First-principles data

With r²SCAN+SOC, we obtain for the (10-11) surface of AlB2-type ZrB2 (P6/mmm) (6.5 Å film) a work function of 4.0 eV. Measurements on ZrB2 (P6/mmm) find a work function of 3.69 eV (extrapolated to 0 K from linear high-temperature dependence).